Computed values

(111) ZrPtGe surface (#216)
functional: DFT (r2SCAN)
specific surface energy: 1.80 J m⁻²